[RPBE on r2SCAN geometries] cubic RuSi (ruthenium monosilicide) in Pm-3m, Sn dissolved, chemical-potential range limited by precipitation of the pure elements or by vacancies forming spontaneously, without other compounds as competing phases (remark: the same calculation in r2SCAN missed its lab check; may not be converged with the cell's size; this route is in doubt): equilibrium activation energy Q for diffusion via Ru vacancies in the Ru-rich limit, measured from its lowest-energy site = 6.86 eV, equilibrium activation energy Q for diffusion via Ru vacancies in the Si-rich limit, measured from its lowest-energy site = 5.45 eV